Simulation summary

HO8Se2TlU (space group P2_1/c, No. 14)
functional: DFT (r2SCAN)
modulus of the hydrogen nuclear quadrupole coupling e²Qq/h: 0.204 MHz
highest ν_NQR(H): 0.161 MHz

Co2GeNi8 (space group C2/m, No. 12)
functional: DFT (r2SCAN)
modulus of the germanium nuclear quadrupole coupling e²Qq/h: 3.54 MHz
highest ν_NQR(Ge): 0.590 MHz